Q: What does HSE give for Ba-site Gd (GdBa) (site 1 of 2) in BaTiO3 (barium titanium oxide) (C222_1) (on 1 of 6 sublattice sites)?
A: The calculated largest Eg near the Fermi energy is 3.173 eV and the calculated E_LUMO − E_HOMO is 0.000 eV.
As measured, BaTiO3 (P4mm) has a band gap of 3.2 eV (undoped).

Q: What does N12 give for vanadium-site Nb (Nb_V) in VCr3 (P4/mmm) (on 1 of 8 sublattice sites)?
A: The density of states within about 0.4 eV of the Fermi energy is 0.703 states/eV per atom.

Q: What does r²SCAN give for Fe2Ir(001) (C2/m) (11.7-Å-thick slab)?
A: The average nearest-neighbor distance is 2.511 Å, the slab thickness between the outermost nuclei is 10.16 Å and the minimum nearest-neighbour distance is 2.478 Å.

Task: estimate the r²SCAN result for the (0001) surface of Pd2Se3 (R-3c) (8.2 Å film).
Answer: calculated E_gap 0.0 eV

Task: estimate the vdW-DF3-opt1 result for Hf4Zr2TiN7 (R3m) (remark: doubtful: it includes the strain energy of another functional's geometry).
Answer: enthalpy of formation -2.0 eV/atom

Q: What does r²SCAN give for AmCl3 (P63/m)?
A: The net spin moment is 1.5 μ_B/atom.

Task: estimate the r2SCAN+D3(BJ)-ATM result for As-site Ge (GeAs) (site 3 of 3) in Al6P2As3Sb (P3m1) (on 1 of 9 sublattice sites).
Answer: ΔE_sub 1.9 eV

Q: What does PET-OMat-S+D3(BJ) (machine-learned potential) give for RbAgS3 (C2/c)?
A: The bulk modulus is 20 GPa.